Simulation summary

Compound	Symmetry	Functional	Shear modulus [GPa]	Elastic modulus (E) [GPa]
orthorhombic TmCrO3	-	r2SCAN+U+rVV10	112	287
Tm4Co2Cd3 intermetallic	P2/m	r2SCAN	33	84
barium copper zirconium fluoride Ba2CuZr3F20	P1	r2SCAN	18	48
Sc4BiSe2	Cmcm	r2SCAN	34	88
tantalum oxide TaO	Pm-3m	r2SCAN	180	446
ordered Ga0.8Al0.2N	I-4m2	r2SCAN	116	292
PdCu3Ga8	Pm-3m	r2SCAN	32	86
iron iridium oxide FeIrO4	I4_1md	r2SCAN	86	229